{"compound": "GeHfN8Si3Sn", "space_group": "Pm", "system": "at 1.5 GPa", "method": "WC", "remark": "doubtful", "directional harmonic mean hole mass ⟨1/m_h*⟩⁻¹ [m_0]": 1.526}
{"compound": "As2Cd2Sr", "space_group": "P-3m1", "system": "+3% uniaxial strain along [1-100], other dimensions held", "method": "PET-MAD-S 1.6 (machine-learned potential)", "remark": "without LO-TO splitting", "highest Γ-point phonon frequency [cm^-1]": 155}
{"compound": "C2N3Nb4Ta", "space_group": "P-6m2", "method": "DFT (PBE)", "enthalpy of formation [eV/atom]": -0.81}
{"compound": "Mg3Se2Te", "space_group": "P3m1", "system": "+1.5% biaxial strain in the (0001) plane", "method": "WC", "calculated VBM–CBM gap [eV]": 1.77}